Simulation summary

U₅BN₄ in I4/m by r2SCAN (remark: the magnetic order is undecided) -> magnetization M 0.04 Bohr magnetons per atom
NbNi₂Be₃ in Pmn2₁ by r2SCAN -> magnetization M 0.12 Bohr magnetons per atom
Hf₂NCl₂ in P-3m1 by r²SCAN+rVV10 -> magnetization M 0.00 Bohr magnetons per atom
Ti₃Ni₄Sb₄ in P-43m by PBE -> magnetization M 0.00 Bohr magnetons per atom
B8 baria by r²SCAN+rVV10 -> magnetization M 0.00 Bohr magnetons per atom
Mg₂Os₄IrSi₃ in R3m by r2SCAN -> magnetization M 0.00 Bohr magnetons per atom
zirconium tritelluride in P2₁/m by PBE -> magnetization M 0.00 Bohr magnetons per atom
YCo₂Pb in Pmma by r2SCAN -> magnetization M 0.00 Bohr magnetons per atom
CuCr₂Se₃Cl in Ima2 by r2SCAN -> magnetization M 0.86 Bohr magnetons per atom; vs experimental value: CuCr2Se3Cl (spinel, Fd-3m): saturation moment per atom = 0.629 μB
MnIr3Ga2 in P4/mmm by r2SCAN -> magnetization M 0.00 Bohr magnetons per atom
MnGa₂ in P4/mmm by r²SCAN+rVV10 -> magnetization M 0.00 Bohr magnetons per atom
Pt₅GaP in P4/mmm by r2SCAN -> magnetization M 0.00 Bohr magnetons per atom
Na2GeIrO6 in R3 by r2SCAN -> magnetization M 0.00 Bohr magnetons per atom
CaHg₄F₁₀ in R-3m by r²SCAN+rVV10 -> magnetization M 0.00 Bohr magnetons per atom
RbNb(AsO4)2 in C2/m by r2SCAN -> magnetization M 0.00 Bohr magnetons per atom
MgMn2Cr2Se6 in R-3 by r2SCAN -> magnetization M 1.45 Bohr magnetons per atom
KRh₄As₃ in P4/mmm by r2SCAN -> magnetization M 0.00 Bohr magnetons per atom
Lu₂HfO₅ in Cmcm by r2SCAN -> magnetization M 0.00 Bohr magnetons per atom
copper oxoselenite in C2/m by r²SCAN+rVV10 -> magnetization M 0.00 Bohr magnetons per atom; vs experimental value: Cu2O(SeO3) (P213): saturation moment per atom = 0.151 μB (single crystal, 5 K, magnetometry)
LiAlGeSe4 in I-4 by r²SCAN+rVV10 -> magnetization M 0.00 Bohr magnetons per atom
β-quartz silicon(IV) oxide by r2SCAN -> magnetization M 0.00 Bohr magnetons per atom
BaLu₂O₄ in Fd-3m by r2SCAN -> magnetization M 0.00 Bohr magnetons per atom
RaZn₂Si₂ in I4/mmm by PBE -> magnetization M 0.00 Bohr magnetons per atom
SrPS₃ in P2₁/c by PBE -> magnetization M 0.00 Bohr magnetons per atom
diboron trioxide in C2 by r²SCAN+rVV10 -> magnetization M 0.00 Bohr magnetons per atom
bismoclite (bismuth(III) oxychloride) in P4/nmm by PBE -> magnetization M 0.00 Bohr magnetons per atom
BaPtC₂ in P4/mmm by r2SCAN -> magnetization M 0.00 Bohr magnetons per atom
Ti3Mo2As4 in Cm by r2SCAN -> magnetization M 0.00 Bohr magnetons per atom
calcium metatantalate in Pmmn by r2SCAN -> magnetization M 0.00 Bohr magnetons per atom
AgBiOBr₂ in P2₁/m by r²SCAN+rVV10 -> magnetization M 0.00 Bohr magnetons per atom
sodium nickel dioxide in C2/c by HSE06 -> magnetization M 0.25 Bohr magnetons per atom
CaY4Ni2Bi in I4/mcm by r2SCAN -> magnetization M 0.00 Bohr magnetons per atom